Calculated properties

Compound; Theory; D_calc [g/cm3]; Energy relative to competing phases [meV atom⁻¹]; Atomization energy per atom [eV atom⁻¹]
half-Heusler HfRhAs; r2SCAN; 10.77; -93; 5.99